Formula, Symmetry, Case, Functional, N(E) within ~0.2 eV of EF [states/eV per atom], Strain energy [meV/atom], Uniaxial stress σ (positive in tension) [GPa]
Ga2NP, No. 156, +2.4% [0001] uniaxial strain, DFT (PBEsol), 0.098, 5.916, 5.110